Calculated properties

When a neutral barium monovacancy in Ba$_2$Ir$_3$O$_8$ in C2/m (simulation box of 26 atoms) is calculated with EV93 (remark: doubtful: the average over energy may be far from the value at the Fermi level itself, and can even change the other way), the density of states within about 0.4 eV of the Fermi energy is 0.487 states/eV per atom.